{"formula": "ordered Rb0.5K0.5LaTe2", "sg": "C2/m", "xc": "PBE", "formation energy from the elements [eV/atom]": -1.49}
{"formula": "In3AsSb2", "sg": "P3m1", "xc": "PET-MAD-S 1.6 (machine-learned potential)", "formation energy from the elements [eV/atom]": -0.26}
{"formula": "ordered GeS0.25Se0.75", "sg": "Pm", "xc": "LDA", "formation energy from the elements [eV/atom]": -0.26}
{"formula": "YScO3", "sg": "R3c", "xc": "MACE-MPA-0 (machine-learned potential)", "formation energy from the elements [eV/atom]": -3.67}